r²SCAN run on ordered LaCo2Sb1.5As0.5 (space group Amm2, #38) finished: mean Sb–neighbor distance (4 nearest neighbors) = 2.503 angstrom
r²SCAN run on GaAl3As2BiSb (space group Cm, #8) finished: mean Sb–neighbor distance (4 nearest neighbors) = 2.624 angstrom, mean Bi–neighbor distance (4 nearest neighbors) = 2.680 angstrom
HSE06 run on InGa3PSb2As (space group Pmm2) finished: mean Sb–neighbor distance (4 nearest neighbors) = 2.657 angstrom
r²SCAN run on Hg3Ga3Sb2AsTe3 (space group Cm, #8) finished: mean Sb–neighbor distance (4 nearest neighbors) = 2.711 angstrom, mean As–neighbor distance (4 nearest neighbors) = 2.539 angstrom
r²SCAN run on ordered Ga0.5Al0.5P0.25Sb0.25As0.5 (space group Fmm2, #42) finished: mean Sb–neighbor distance (4 nearest neighbors) = 2.621 angstrom
r²SCAN run on In6N2P2SbAs (space group P1) finished: mean Sb–neighbor distance (4 nearest neighbors) = 2.763 angstrom
PBEsol run on Ga6N2SbAs3 (space group P1, #1) finished: mean Sb–neighbor distance (4 nearest neighbors) = 2.576 angstrom